Q: What does r2SCAN give for TiBa3N3 [No. 176]?
A: The shear modulus is 16 GPa and the tensile modulus is 42 GPa.

Task: estimate the r2SCAN result for ReBeN3 [No. 12].
Answer: shear modulus 14 GPa and tensile modulus 39 GPa

Task: estimate the r2SCAN+U result for Cu4MnFe3In8O20 [Pmm2].
Answer: shear modulus 46 GPa and tensile modulus 127 GPa

Q: What does r2SCAN give for CrTi4C5 [No. 87]?
A: The shear modulus is 178 GPa and the tensile modulus is 434 GPa.

Task: estimate the r2SCAN+U result for gillespite II (FeBaSi4O10).
Answer: shear modulus 33 GPa and tensile modulus 83 GPa

Q: What does r2SCAN give for Ni3MoTi4 [No. 51]?
A: The shear modulus is 38.8 GPa and the tensile modulus is 108 GPa.

Task: estimate the r2SCAN result for MoSi [No. 221].
Answer: shear modulus 58.3 GPa and tensile modulus 161 GPa

Q: What does PBEsol give for Al2Ga3PdFe3Li [No. 129]?
A: The shear modulus is 77 GPa and the tensile modulus is 196 GPa.

Task: estimate the r2SCAN result for Cr5S8 [No. 12].
Answer: shear modulus 45 GPa and tensile modulus 112 GPa

Task: estimate the r2SCAN result for IrFe [No. 187].
Answer: shear modulus 124 GPa and tensile modulus 320 GPa

Task: estimate the PBEsol result for Cd2Na2OTe2 [No. 139].
Answer: shear modulus 13 GPa and tensile modulus 36 GPa

Task: estimate the r2SCAN+rVV10 result for NaSrSb [P-62m].
Answer: shear modulus 25 GPa and tensile modulus 59 GPa